AgHg2AlSe4 (I-42m), (100) surface, 12.0 Å film
functional: HSE06 hybrid DFT
calculated band gap E$_g$: 1.8 eV

Ru$_2$Al$_3$ (I4/mmm, #139)
functional: r2SCAN meta-GGA
lattice parameter a: 3.078 Å
c-axis length: 14.27 Å